First-principles data

## Au10InSn [C2/m]
r2SCAN+SOC results
ΔHf: -0.03 eV/atom

## Mg6SnS8 [Fm-3m]
HSE06 results
computed energy band gap: 2.41 eV

## RbKS [P4/nmm, #129]
PBEsol results
remark: without LO-TO splitting
maximum zone-center phonon frequency (no LO-TO splitting): 199 cm^-1

## Rb2LaBiTe2S2 [P2/m, #10]
PBEsol results
V/N: 34.4 A^3/atom